Computed values

At the PET-OMat-S (machine-learned potential) level, As2 Be1 Cs4 (R-3m, rhombohedral) shows a formation energy of -0.40 eV per atom. At the hybrid DFT (HSE06) level, Ag2 Ga2 S1 Se1 Te2 (C2, monoclinic) shows a formation energy of -0.48 eV per atom. According to DFT (r2SCAN), SrMg3S4 (P4/mmm) has a formation energy of -1.74 eV per atom. According to rVV10, VWMo2S6Se2 (P1) has a formation energy of -0.85 eV per atom. According to SevenNet-l3i5 (machine-learned potential), Ag1 Cu1 Ga2 Se2 Te2 (C2, monoclinic) has a formation energy of -0.36 eV per atom. According to MACE-MPA-0 (machine-learned potential), Ir1 Mn1 Nb1 Ni1 (Pmmm, orthorhombic) has a formation energy of -0.34 eV per atom. According to DFT (r2SCAN), Ag2 Ge1 Mg1 S1 Se3 (Cm, monoclinic) has a formation energy of -0.56 eV per atom. At the DFT-PBEsol level, B1 La1 Pt3 (Pm-3m, cubic) shows a formation energy of -0.66 eV per atom.